Computed values

compound & case & method & remark & result \\
\hline
bare Si(100), with buckled dimers (p(2×2)) & one impact of a neutral 25 eV Cl atom, incident along the normal, aimed at a point 0.1 Å from the highest Si atom, on a line that passes 0.10 Å from Si at the top and 1.82 Å from Si 1.4 Å below the top, slab at 0 K, depths below the host's highest atom, negative above it & r²SCAN molecular dynamics & one trajectory, not a mean & depth of the projectile (at 0.8 fs) -3.76 Å; depth of the projectile (at 6.1 fs) -3.13 Å; depth of the projectile (at 11.3 fs) -2.50 Å; depth of the projectile (at 16.4 fs) -1.87 Å; depth of the projectile (at 22.2 fs) -1.26 Å; depth of the projectile (at 23.3 fs) -1.19 Å \\
clean W(100) surface & one impact of a neutral 15 eV He atom, incident along the normal, on a line that passes 1.63 Å from W at the top and 1.06 Å from W 1.5 Å below the top, slab at 0 K, depths below the host's highest atom, negative above it & r²SCAN molecular dynamics & one trajectory, not a mean & depth of the projectile (at 0.5 fs) -3.12 Å; depth of the projectile (at 2.9 fs) -2.47 Å; depth of the projectile (at 5.3 fs) -1.82 Å; depth of the projectile (at 7.8 fs) -1.17 Å; depth of the projectile (at 10.4 fs) -0.53 Å; depth of the projectile (at 13.2 fs) 0.12 Å \\
bare monoclinic HfO2(-111) & one impact of a neutral 25 eV Ar atom, incident along the normal, on a line that passes 0.80 Å from O 1.2 Å below the top and 1.59 Å from Hf 1.2 Å below the top, slab at 0 K, depths below the host's highest atom, negative above it & r²SCAN molecular dynamics & one trajectory, not a mean & depth of the projectile (at 1.2 fs) -2.92 Å; depth of the projectile (at 7.1 fs) -2.27 Å; depth of the projectile (at 13 fs) -1.62 Å; depth of the projectile (at 19 fs) -0.97 Å; depth of the projectile (at 25.3 fs) -0.33 Å; depth of the projectile (at 33.5 fs) 0.24 Å \\
bare Pt(111) & one impact of a neutral 6.8 eV Xe atom, incident at 30° from the normal, on a line that passes 1.34 Å from Pt at the top and 1.09 Å from Pt at the top, slab at 0 K, depths below the host's highest atom, negative above it & r²SCAN molecular dynamics & one trajectory, not a mean & depth of the projectile (at 1.3 fs) -4.32 Å; depth of the projectile (at 24 fs) -3.69 Å; depth of the projectile (at 44.4 fs) -3.13 Å; depth of the projectile (at 64.9 fs) -2.57 Å; depth of the projectile (at 87.4 fs) -2.05 Å; depth of the projectile (at 93 fs) -1.97 Å \\